When SnZnS2 [Cm] is calculated with HSE06+D3, the mean layer spacing is 4.491 Å.
When Pt2SSe2Te [P21] is calculated with r2SCAN+rVV10, the mean layer spacing is 4.271 Å.